Computed values

According to PBEsol on HSE06 geometries, C on O's site next to interstitial Cu in alpha-quartz SiO2 (P3221) (charge +1, spin 1, about C1 symmetry, nucleus: O with 2 Si at 1.65 to 1.66 Å and 1 Cu at 2.11 Å, 3.56 Å from the atom with the most spin) (remark: the ground state is unsure) has an isotropic ¹⁷O hyperfine constant A_iso of -5.73 MHz, an electron–nuclear dipolar coupling constant T for ¹⁷O (A∥ = A_iso + 2T) of -1.63 MHz and a N↑ − N↓ in the atom's Voronoi cell of 0.023 electrons.
At the HSE06 level, ruthenium at the hafnium position in monoclinic HfO2 (charge +1, spin 3/2, about C1 symmetry, nucleus: O with 1 Ru at 2.06 Å and 3 Hf at 2.20 to 2.43 Å, 2.06 Å from the atom with the most spin) shows an isotropic ¹⁷O hyperfine constant A_iso of -4.01 MHz, an electron–nuclear dipolar coupling constant T for ¹⁷O (A∥ = A_iso + 2T) of 3.16 MHz, a quadrupolar coupling constant χ of oxygen-17 of -3.81 MHz, a ηQ of 0.29, a N↑ − N↓ in the atom's Voronoi cell of 0.095 electrons and a s-orbital spin population in the atom's PAW sphere of 0.002 electrons.